DFT results

Formula; Case; Functional; Remark; Electrode ε_2 (lower principal value, matched to film, tensile +) [%]; First principal strain ε_1 of the electrode lattice-matched to the film (tension positive) [%]
a shorted capacitor of tetragonal (P4mm) BaTiO3 (001) between TiN(001) electrodes; 16 cation planes thick, ending in TiO2 below and BaO above, rock-salt TiN strained to fit the film, abrupt single-domain model; r2SCAN+rVV10; not checked against measurements; -6.1; -6.1
short-circuited capacitor of tetragonal P4mm KNbO₃(001) with Ir-terminated IrAl(001) electrodes; 17 cation layers, KO-terminated, CsCl-type IrAl strained to match the film, abrupt interfaces, single domain; r2SCAN+rVV10; not checked against measurements; -6.1; -6.1
hexagonal wurtzite Al₀.₇₅Y₀.₂₅N(0001) slab between the Si-terminated (111) surfaces of two CoSi₂ electrodes shorted together; 8 cation planes thick, ordered alloy with zigzag chains of the rarer cation, fluorite-type CoSi2 strained to fit the film, abrupt single-domain model; r2SCAN+rVV10; not checked against measurements; -1.0; 2.9
W/o-Hf₀.₅Zr₀.₅O₂/W stack in short circuit ((001)-oriented Pca2_1 film, (110)-oriented metal); t = 8 cation layers, ordered alloy, ε_xx = ε_yy = -2%, bcc W strained to film, monodomain, abrupt interfaces, P = 0 for cubic fluorite; r2SCAN+rVV10; not checked against measurements; -1.7; 0.1
a shorted capacitor of tetragonal (P4mm) BaTiO3 (001) between VN(001) electrodes; 17 cation planes thick, ending in BaO, rock-salt VN strained to fit the film, abrupt single-domain model; r2SCAN+rVV10; not checked against measurements; -3.2; -3.2